* Pb2CdSnS4 (space group P4mm), biaxial ε_∥ = +1%, (001) plane: DFT-HSE06 computed bandgap 0.44 eV
* Mg2SnSiN4 (space group I-4), ε_[001] = +1%, uniaxial: DFT-PBEsol cell volume per atom 12.2 Å³/atom
* Mn2Ir2Co2GaSi (space group P-4m2): PBEsol+DMFT largest long-lived d-shell local moment in the paramagnetic state 3.585 μB, max. d-shell μ_inst 3.741 μB
* Ca2Ni4AgAs3 (space group P-4m2): DFT-HSE06 computed bandgap 0.00 eV
* Fe3GaC2 (space group P63/mmc): PET-OMat-S (machine-learned potential) K_0 179 GPa
* GePBr (space group P63mc): rev-vdW-DF2 lowest optical phonon frequency at Γ (imaginary shown as negative) -64.61 1/cm
* PtCoAl (space group C2/m): DFT-PBEsol E_f -0.59 eV/atom
* Ga3Al5P7As (space group R3m), biaxial ε_∥ = -0.75%, (0001) plane: MACE-MPA-0 (machine-learned potential) cell volume per atom 20.9 Å³/atom